DFT results

Compound	Symmetry	Case	Theory	Remark	Result
free-standing (001) slab of polar orthorhombic (Pca21) Hf0.5Zr0.5O2 with 6 cation layers	-	alternating hafnium and zirconium planes, polar direction c, 1 by 2 cell of area 53 Å² in which the positive face gains 3 OH⁻ and the negative face gains 3 H⁺	r2SCAN+rVV10	not checked against measurements	⟨d(M–OH)⟩ for μ_2-OH on the P− face 2.21 Å; mean q_Bader of OH bound to 2 cations (P− surface) -0.68 e
fully H-covered 4H-SiC(0001) with one adatom on each top Si site	-	reaction Si-H* + SiMe3(NMe2) → Si-NMe2* + SiHMe3 (SiMe3(NMe2) = (dimethylamino)trimethylsilane), cell footprint 0.98 nm², gas pressure set to 10 Pa	transition-state theory on HSE06-D3(BJ)//r2SCAN+rVV10	r2SCAN+rVV10 missed its lab check on sticking probabilities; on the hexagonally stacked one of this polytype's two terraces; with estimated vibrations	base-10 logarithm of the unimolecular rate constant from the adsorbed state in s⁻¹ at 250 °C -21.9
monoclinic ZrO2	No. 14	O monovacancy (V(O)), 4-fold Zr-coordinated O site, mean distance 2.21 Å, total magnetic moment 1 μB for q = +1 and 0 μB for q = 0, metastable configuration for q = +1	HSE	such barriers missed their lab check, and real ones can be far lower	classical e⁻ capture barrier (CCD curve crossing, q_initial = +1) 0.16 eV; Eb (Marcus), electron capture, q = +1 0.14 eV
a 4-atom Ir cluster on Cu(111)	-	lowest flat-lying form	r2SCAN+rVV10	-	shortest intracluster Ir–Ir distance 2.40 Å; closest contact with a surface Cu atom 2.49 Å; net Bader charge of the cluster -0.73 e; total Hirshfeld spin moment of the cluster 3.6 μB; cluster/support interaction energy with the isolated cluster kept at its adsorbed geometry (positive for attraction) 9.64 eV
amorphous In-Zn mixed oxide with a molar In-to-Zn ratio of 1:1	-	Zn atom (bonded to 4 O; 2.31 Å from the defect) at interstitial H (charge +1; as a hydroxyl; nearest metals Zn at 2.2 Å, Zn at 2.3 Å, In at 2.4 Å, Zn at 2.8 Å and In at 2.9 Å)	HSE06 on r2SCAN geometries	such values missed their lab check; a learned potential made the glass	⁶⁷Zn NMR quadrupolar coupling parameter C_Q 22.1 MHz
bare C54-TiSi2(001)	-	surface Ti atom (bonded to H and 8 Si, and to Si of the adsorbate; level with the adsorbate-free surface's top heavy atom) beside reacted SiH2Cl2 (split into SiH2 (on Si and Ti) and 2 × Cl (on Ti)), coverage 0.64 per nm²	r2SCAN ΔSCF on r2SCAN+rVV10 geometries	its lab check passed, but had no case like this; the thin slab distorts; the surface is metastable, as it has a lower form; its calibration, in a metal, may not carry over; other products may be lower	Ti 2p3/2 BE (vs. EF, one-point calibration to experiment) 453.83 eV
m-HfO2	-	substitutional Ni impurity at the Hf site (Ni(Hf)), charge +1, spin 1/2, about C1 symmetry, nucleus: Ni with 6 O at 1.84 to 2.06 Å, part of the defect, 1.95 Å from the atom with the most spin	r2SCAN on HSE06 geometries	a lower, rearranged state exists; the ground state is unsure	integrated spin magnetization in the atom's Voronoi volume -0.009 electrons
nitrogen substituting for oxygen in amorphous indium gallium zinc oxide (In:Ga:Zn = 5:1:6)	-	first shell of the O site before the defect is introduced: Ga at 1.82 Å, Zn at 1.85 Å, In at 2.06 Å	DD-PBE0	a learned potential made the glass; not checked against measurements, and a related check on crystals missed; a single hole may be bound too weakly; one site in one model	effective electron–electron correlation energy U -0.19 eV
O interstitial in amorphous In-Ga-Zn-O (In:Ga:Zn = 2:1:1)	-	site hosting a peroxide (O₂²⁻) unit at defect charge 0, one O lying 2.12 and 2.22 Å from two In atoms, the other 2.01 Å from Zn and 2.16 Å from In	HSE	a learned potential made the glass; not checked against measurements, and a related check on crystals missed; one site in one model	(2-/0) level relative to the valence band maximum 1.92 eV
bare Si(100), with buckled dimers (p(2×2))	-	O atom (bonded to C, and to Si of the surface; O-C 1.31 Å, O-surface Si 1.83 Å) of intact adsorbed W(CO)6, coverage 0.85 per nm²	PBEsol ΔSCF on r2SCAN+rVV10 geometries	its lab check passed, but had no case like this; at best metastable, as a reacted form is lower; less sure, as electrons probably drifted into a level that the hole pulls down	O 1s core-electron binding energy (CEBE) from the adsorbate-free substrate's vacuum level on a scale anchored to one measured line 537.26 eV
wurtzite GaN	P63mc	interstitial F, net spin 1 μB at charge 0 and 0 μB at charge -1	DD-r2SCAN + one-dimensional multiphonon theory with HSE06 coupling	one charge is never the lowest (negative U); such values missed their lab check badly, and real capture can be far faster	direct multiphonon electron capture cross-section at 300 K, charge state 0 1.1e-19 cm²
aqueous [SrF(OH)(H2O)6] complex	-	distorted dodecahedral, singlet	B3LYP-D4/C-PCM with no outer waters	-	largest harmonic wavenumber 3846 1/cm
wet-etch step in which HCl in water breaks the Ga-As bond of the GaAs cluster model GaCl2(H2O)-AsH2	-	3 additional explicit water molecules, 1 M preassociated etchant, incoming ligand binds to the metal first	ωB97M-V/C-PCM//B3LYP-D4	this method missed its lab check; in ωB97M-V/SMD it lies below a neighboring minimum, so is no barrier from that side; includes the metal's uptake of water; the metal may hold too few waters	ΔG(TS3, Ga–As cleavage) vs. separated reactants at 25 °C -12.1 kJ/mol
the second transition state in the aqueous cleavage of the Si-Ge bond of Si(GeH3)(OH)2-GeH3 (a cluster model of SiGe) by H3PO4	-	3 further explicit waters, etchant at 1 mol/L, associative path; at this point: Si-Ge breaks	ωB97M-V/SMD//B3LYP-D4	-	Si-Ge Wiberg bond order (bond to the leaving group) 0.23; intrinsic atomic orbital (IAO) charge on the Si center 1.46 e; IAO charge q(Ge) of the leaving atom -0.35 e
amorphous In-Zn mixed oxide with a molar In-to-Zn ratio of 1:5	-	Zn atom (bonded to 4 O; 2.07 Å from the defect) at an O vacancy (charge +2; the missing O was bonded to 4 Zn; nearest metals Zn at 1.9 Å, Zn at 2.0 Å, Zn at 2.1 Å, Zn at 2.5 Å and Zn at 2.9 Å)	HSE06 on r2SCAN geometries	such values missed their lab check; a learned potential made the glass	⁶⁷Zn NMR quadrupolar coupling parameter C_Q 26.9 MHz
gaseous ReBr2	-	name: rhenium dibromide	r2SCAN-D4//ωB97X-D3(BJ)	not checked against measurements	vertical ionization potential 8.79 eV; adiabatic ionisation energy 8.48 eV; vertical first electron affinity 1.96 eV; adiabatic electron affinity 1.97 eV; vertical electron detachment energy of the anion 2.00 eV
subsurface O_i in IrSi(011) (Si termination)	-	axes b < a < c, 1.3 O atoms/nm², most stable site up to 2.15 Å deep	rev-vdW-DF2	-	height h of O above the top atoms of the bare surface -2.25 Å; shortest O–Si distance 1.71 Å; shortest O–Ir distance 2.05 Å; AIM atomic charge q_O -1.49 e
(Zn, Mo)-codoped w-AlN with Zn on 25% and Mo on 8.33% of cation sites	-	fully relaxed Al32Zn12Mo4N48 supercell, one special quasi-random structure	r2SCAN+rVV10	-	effective coordination number of Al 3.9; mean bond length at Al sites 1.886 Å; effective coordination number of Mo 3.8; mean bond length at Mo sites 1.867 Å; effective coordination number of Zn 3.7; mean bond length at Zn sites 2.006 Å
amorphous InGaZnO4 (cooled at 3 K/ps)	-	O atom (bonded to 2 In and 2 Zn; to 1 In and 2 Zn without the defect; 4.00 Å from the defect) at an O vacancy (charge 0; the missing O was bonded to 2 Ga and 1 Zn; nearest metals Ga at 1.4 Å, Zn at 1.4 Å, Ga at 2.1 Å, Zn at 3.5 Å and Zn at 3.6 Å)	r²SCAN	such values missed their lab check; a learned potential made the glass	¹⁷O NMR quadrupolar coupling parameter C_Q -2.06 MHz; quadrupolar asymmetry 0.38
single substitutional Mg impurity in the surface plane of Ir(111)	-	-	RPBE on rescaled rev-vdW-DF2 geometries	the same calculation in rev-vdW-DF2 missed its lab check on pure metals	ΔE_sub (Mg from Mg(s), Ir to Ir(s)) -1.30 eV; ΔE_seg (this site minus the equivalent site at 4.4 Å depth) -0.82 eV
Pb at the Σ9 (221)[1-10] symmetric tilt grain boundary in fcc Au	-	substituting for Au 4.0 Å from the boundary plane, one solute atom per 0.77 nm²	r²SCAN	this method missed its lab check	solute binding energy relative to a substitutional site in bulk Au, negative if bound -0.20 eV
amorphous In-Ga-Zn-O (In:Ga:Zn = 1:4:1)	-	In atom (neighbours O at 2.11, 2.11, 2.17, 2.19, 2.26 and 2.57 Å; nearest metal Ga at 3.29 Å; 5.13 Å from the defect) at an O vacancy (charge +1; the missing O was bonded to 1 Ga and 2 Zn; nearest metals Ga at 1.8 Å, Zn at 2.0 Å, Zn at 2.3 Å, Ga at 3.2 Å and Ga at 3.5 Å)	r²SCAN	not checked against measurements; a learned potential made the glass; this method's Ga and In couplings were 30 to 70% too small in two measured radicals; the isotropic part lacks core polarization; this form is never the stable one in HSE06	¹¹⁵In Fermi contact hyperfine coupling 97.0 MHz; ¹¹⁵In hyperfine interaction along the principal axis of weakest coupling 94.0 MHz; intermediate-magnitude principal value of the ¹¹⁵In hyperfine tensor 95.0 MHz; principal ¹¹⁵In hyperfine coupling constant of greatest magnitude 102 MHz
phosphosilicate glass (PSG) with P:Si = 1:8 (Si32P4O74 model)	-	one NH3 molecule, guest in the most stable position of one cell, its centre 2.41 Å from the nearest atom of the empty glass, nearest guest–host pair H–O at 1.80 Å	rev-vdW-DF2 on r2SCAN+rVV10 geometries	not checked against measurements; the glass is a bond-switching model	energy of solution from the gas phase (negative if energetically favourable) -0.63 eV
OH-terminated a-MoO3 (4.1 OH/nm²) as a model for molybdenum native oxide	-	reaction [C6H6N]* + MoO2Cl2 → Cl* + [C6H6N]MoO2Cl at a full inhibitor layer of aniline (bound by aniline + OH* → C6H6N* + H2O; 2.7 per nm²), cell footprint 1.46 nm², gas pressure set to 10 Pa	transition-state theory on HSE06-D3(BJ)//r2SCAN+rVV10	not checked against measurements; an unconfirmed saddle; its electronic state is in doubt; one patch of a glass that a learned potential made; with estimated vibrations	log10(r_net / s⁻¹) per site at 250 °C, competing reactions neglected -5.3; log10(r_net / s⁻¹) per site at 400 °C, competing reactions neglected -4.3; log10(r_net / s⁻¹) per site at 550 °C, competing reactions neglected -3.7
MoS2 (2H polytype, P63/mmc) containing 7.7×10²⁰ Ta atoms per cm³ on 4.17% of its Mo lattice sites	-	bulk layered host at its undoped r2SCAN+rVV10 lattice constants, regularly spaced neutral dopants, without spin-orbit effects	LAK on r2SCAN+rVV10 geometries	the same calculation in HSE06 missed its lab check	calculated carrier-induced bandgap shift at matched hole density (undoped host, uniform neutralising background) 0.005 eV; conductivity effective mass of the undoped host with an equal hole concentration in jellium 0.855 mₑ; unscreened Drude plasma frequency of the pure host with equivalent jellium-compensated hole doping 1.11 eV
wurtzite ZnO with Li on 8.33% of the cation sites and compensating vacancies on 4.17% of the O sites	-	stress-free, one quasi-random Zn44Li4O46 cell, single domain	LDA	not checked against measurements	elastic constant C11 184 GPa; elastic constant C12 113 GPa; elastic constant C13 102 GPa; elastic constant C33 200 GPa; elastic constant C44 32 GPa
tetragonal (P42/nmc) ZrO2:Y with Y at a cation-site fraction of 6.25% and compensating V_O at an O-site fraction of 1.56%	-	Zr30Y2O63 SQS supercell, one configuration, matched to the polar phase's (111) plane at +1% biaxial strain, own lowest-energy orientation	r2SCAN+rVV10	this method missed its lab check	relative energy with respect to the ferroelectric Pca2_1 film -1.4 meV per formula unit
Ir80C20 (amorphous)	-	quenched from the melt	r2SCAN on PBEsol geometries	some light atoms bonded to each other; not fully relaxed; a learned potential made the glass	electronic DOS N(εF) per atom 0.79 states/(eV atom)
reaction Mo(acac)3* + H* → Mo(acac)2* + Hacac* on Mo(110)	-	Hacac: acetylacetone (enol), acac: acetylacetonate	harmonic transition-state theory on RPBE//rev-vdW-DF2	the saddle is only one stage's, and another may be higher; a much lower path may exist; DFT didn't follow the whole path	log10(kf/s⁻¹) at 200 °C, per site at unit coverages -7.6; log10(kf/s⁻¹) at 300 °C, per site at unit coverages -3.7; log10(kf/s⁻¹) at 400 °C, per site at unit coverages -1.0; log10 of the reverse rate constant in s⁻¹ at 300 °C, per site at unit coverages 3.8
an adatom of S on free-standing monolayer MoS2 (2H) under 2% biaxial compression	-	-	HSE	-	thermodynamically stable charge state with the Fermi level at mid-gap 0.00 e; sole stable charge state 0.00 e
the aqueous cleavage of the As-O bond of As(OH)2-OAs(OH)2 (a cluster model of the native oxide of a III-V compound of As) by HCl	-	3 further explicit waters, etchant at 1 mol/L, its parts already together, direct path with no adduct	LC-ωPBE-D3(BJ)/SMD//B3LYP-D4	this method missed its lab check	activation free energy at 25 °C (largest rise from the reactants or any earlier minimum) 56.3 kJ/mol; lg(k/s⁻¹) per bond from Eyring theory at 25 °C and c(preassociated etchant) = 1 mol/L 2.9
SiO2 on Si(001)	-	O atom (bonded to 2 Si at 1.62 Å with an angle of 132°; 3.8 Å from the defect's centre; 3.0 Å into the amorphous SiO2 from the interface) at a Si dangling bond (backed by three Si, a model of the Pb1 centre) with added Cl (charge 0; at the interface) in a stack	PBEsol ΔSCF on HSE06 geometries	atoms' shifts narrowly missed their lab check; one small model of the interface	O 1s chemical shift relative to the same atom in the absence of the defect -0.14 eV; initial-state contribution to the O 1s core-level shift relative to the same atom without the defect -0.10 eV; final-state contribution to the O 1s core-level shift relative to the same atom without the defect -0.04 eV